{"compound": "SiC", "space_group": "P63mc", "system": "Si primary knock-on atom (PKA), 4H stacking, struck atom on one of the non-equivalent sites with 4 C first neighbours, 0 K cell of 192 atoms, knock-on direction [1 -0.61 -0.39 0.7], tilted 33° from the vector to a bonded neighbour, Si atom 3.0 Å ahead along the recoil line and 0.7 Å off it", "method": "r2SCAN molecular dynamics", "peak kinetic energy of the most energetic secondary recoil for a primary recoil of 88.7 eV [eV]": 24.0}
{"compound": "InGaZnO4", "system": "O primary knock-on atom (PKA), layered Ga/Zn-ordered phase, b < a < c, coordinated to 2 Ga + 2 Zn, 182 atoms, T = 0 K, direction [-0.03 -1 -0.16] at 44° to the closest bond, passing 0.7 Å from the Ga atom 3.9 Å along the path", "method": "r2SCAN molecular dynamics", "peak kinetic energy of the most energetic secondary recoil for a primary recoil of 11.9 eV [eV]": 1.3, "peak kinetic energy of the most energetic secondary recoil for a primary recoil of 14.3 eV [eV]": 1.4}
{"compound": "InGaAs2", "system": "In primary knock-on atom (PKA), CuAu-ordered ZB, knock-on atom with 4 As neighbours, 144-atom box at 0 K, recoil direction [-0.52 -0.3 1], 24° off the nearest bond, undeflected path passing 1.1 Å from the As atom 2.4 Å ahead", "method": "r2SCAN molecular dynamics", "peak kinetic energy of the most energetic secondary recoil for a primary recoil of 6.91 eV [eV]": 3.2, "peak kinetic energy of the most energetic secondary recoil for a primary recoil of 8.29 eV [eV]": 3.9, "peak kinetic energy of the most energetic secondary recoil for a primary recoil of 9.95 eV [eV]": 4.7, "peak kinetic energy of the most energetic secondary recoil for a primary recoil of 11.9 eV [eV]": 5.7, "peak kinetic energy of the most energetic secondary recoil for a primary recoil of 14.3 eV [eV]": 6.8, "peak kinetic energy of the most energetic secondary recoil for a primary recoil of 15.7 eV [eV]": 7.5}